Simulation summary

r²SCAN run on Ca3MgW4O16 [C2] finished: density = 6.289 g/cm³, mean distance to the nearest neighbour = 1.910 Å, lattice constant a = 10.08 Å, lattice constant b = 11.64 Å, lattice constant c = 7.022 Å, β of the conventional cell = 133.2 °
r²SCAN run on tantalum cobalt silicide (TaCoSi) [P-42m] finished: density = 9.885 g/cm³, mean distance to the nearest neighbour = 2.441 Å, lattice constant a = 5.692 Å, lattice constant c = 5.559 Å
r²SCAN run on lithium sodium bismuth telluride (LiNaBi2Te4) [Cmmm] finished: density = 6.454 g/cm³, mean distance to the nearest neighbour = 3.051 Å
r²SCAN run on Nb4W5Co intermetallic [P4/mmm] finished: density = 13.81 g/cm³, mean distance to the nearest neighbour = 2.747 Å, lattice constant a = 3.213 Å, lattice constant c = 15.72 Å, mean distance from the Co site to its 8 nearest neighbours = 2.664 Å
r²SCAN run on TiCs2Cl2Br4 [I4/mmm] finished: density = 3.850 g/cm³, mean distance to the nearest neighbour = 2.746 Å, lattice constant a = 7.530 Å, lattice constant c = 10.71 Å, mean distance from the Ti site to its 6 nearest neighbours = 2.468 Å
r²SCAN run on MnCu2SiS3Se [Cm] finished: density = 4.185 g/cm³, mean distance to the nearest neighbour = 2.234 Å, lattice constant a = 7.673 Å, lattice constant b = 7.657 Å, lattice constant c = 6.435 Å, β of the conventional cell = 126.0 °
r²SCAN run on Hg4Mg3STe6 [R3m] finished: density = 5.987 g/cm³, mean distance to the nearest neighbour = 2.761 Å, lattice constant a = 4.548 Å, lattice constant c = 77.71 Å, mean distance from the Mg site to its 4 nearest neighbours = 2.755 Å
r²SCAN run on Hf4Ag3Au5 intermetallic [I4mm] finished: density = 15.00 g/cm³, mean distance to the nearest neighbour = 2.847 Å, lattice constant a = 4.908 Å, lattice constant c = 18.59 Å, mean distance from the Hf site to its 12 nearest neighbours = 3.082 Å
PBEsol run on Zr2In [Cmcm] finished: density = 7.577 g/cm³, mean distance to the nearest neighbour = 3.042 Å, lattice constant a = 3.264 Å, lattice constant b = 15.64 Å, lattice constant c = 5.105 Å, mean distance from the Zr site to its 12 nearest neighbours = 3.142 Å
r²SCAN run on BaPdAuGa intermetallic [R3m] finished: density = 8.579 g/cm³, mean distance to the nearest neighbour = 2.818 Å, lattice constant a = 4.484 Å, lattice constant c = 17.02 Å, mean distance from the Au site to its 6 nearest neighbours = 2.745 Å
r2SCAN+rVV10 run on Pb2Se3 [R-3m] finished: density = 7.897 g/cm³, mean distance to the nearest neighbour = 2.896 Å, lattice constant a = 4.165 Å, lattice constant c = 27.35 Å, mean distance from the Pb site to its 6 nearest neighbours = 2.956 Å
r2SCAN+D3(BJ) run on In2STe2 [P2/m] finished: density = 6.075 g/cm³, mean distance to the nearest neighbour = 2.732 Å, lattice constant a = 7.075 Å, lattice constant b = 4.109 Å, lattice constant c = 9.929 Å, β of the conventional cell = 101.7 °
PBEsol run on FeCo4Zn intermetallic [C2/m] finished: density = 9.082 g/cm³, mean distance to the nearest neighbour = 2.418 Å, lattice constant a = 10.53 Å, lattice constant b = 2.514 Å, lattice constant c = 5.083 Å, β of the conventional cell = 104.1 °
PBEsol run on nickel lead germanide (Ni5PbGe) [P4/mmm] finished: density = 10.41 g/cm³, mean distance to the nearest neighbour = 2.417 Å, lattice constant a = 3.762 Å, lattice constant c = 6.463 Å, mean distance from the Ni site to its first shell of neighbours = 2.522 Å
PBEsol run on CrV4CN4 [I4mm] finished: density = 6.306 g/cm³, mean distance to the nearest neighbour = 1.998 Å, lattice constant a = 2.881 Å, lattice constant c = 20.54 Å, mean distance from the V site to its 6 nearest neighbours = 2.046 Å
r²SCAN run on Hg4Mg3Se2Te5 [R3m] finished: density = 6.083 g/cm³, mean distance to the nearest neighbour = 2.740 Å, lattice constant a = 4.525 Å, lattice constant c = 77.20 Å, mean distance from the Mg site to its 4 nearest neighbours = 2.719 Å